First-principles data

r2SCAN+rVV10 shifted to the HSE06 gap run on C6H8N2 (P21/c) finished: threshold energy for direct absorption of 1 per micrometer = 4.25 eV, calculated onset–gap separation (E_onset − E_gap) = 0.24 eV, threshold energy for direct absorption of 10 per micrometer = 5.06 eV, absorption coefficient at 589 nm from direct transitions = 0.00 per μm, η_max of an ideal 0.5 μm thick solar cell (direct transitions only) = 0.0 %